First-principles data

Calculations on an H atom (neighbours Zn at 1.71 Å (which has 3 O), In at 1.91 Å (4 O); nearest O at 2.50 and 2.57 Å) at an O vacancy holding one H (charge 0; as H on metal; the missing O was bonded to 3 In and 1 Zn; nearest metals In at 2.1 Å, Zn at 2.3 Å, In at 2.5 Å, In at 2.8 Å and Ga at 3.0 Å) in amorphous InGaZnO4 with LAK on r2SCAN geometries (remark: a learned potential made the glass; this form is never the stable one in HSE06) yield a site-projected s spin magnetisation (PAW sphere) of 0.001 electrons.
With LC-ωPBE-D3(BJ)/SMD//B3LYP-D4, we obtain for the aqueous cleavage of the Si-C bond of Si(OH)3-C(SiH3)3 (a cluster model of SiC or SiCO) by HF (3 further explicit waters, etchant at 1 mol/L, associative path) (remark: this method missed its lab check) a ΔG_RC relative to isolated reactants (T = 25 °C) of 17.9 kJ mol⁻¹, a G(TS1) − G(separated reactants) for Si–F formation at 25 °C of 78.1 kJ mol⁻¹, a relative free energy ΔG of the adduct IM1 at 25 °C (separated reactants taken as zero) of 42.3 kJ mol⁻¹, a second-intermediate free energy referenced to the free reactants (bond broken, entering group bonded to the centre, 25 °C) of 112.1 kJ mol⁻¹, a ΔG‡ of TS3 (step with 3 H transfers) with respect to the separated reactants at 25 °C of 117.8 kJ mol⁻¹ and a ΔG_PC relative to isolated reactants (T = 25 °C) of -66.6 kJ mol⁻¹.
Calculations on MoO₂Cl₂/Mo(110) with rev-vdW-DF2 (remark: this method missed its lab check) yield an adsorption energy, with more negative values meaning stronger binding of -4.99 eV and a reaction energy to form it from solid molybdenum and gaseous HCl, H₂O and H₂ of -5.50 eV.
Calculations on an indium substitutional on carbon in 4H-SiC (Wyckoff position 2b, coordinated by 4 Si at an average distance of 1.88 Å, chemical potentials referenced to the elemental phases (Δμ_i = 0)) with HSE06 hybrid DFT (remark: not checked against measurements) yield a defect formation energy with E_F halfway between the VBM and CBM of 9.79 eV, a stable charge state q at midgap E_F of 1 e, a defect formation energy of the +4 charge state for E_F at the valence band edge of 6.58 eV, a defect formation energy of the +3 charge state for E_F at the valence band edge of 6.78 eV, a defect formation energy of the +2 charge state for E_F at the valence band edge of 7.22 eV and a defect formation energy of the +1 charge state for E_F at the valence band edge of 8.23 eV.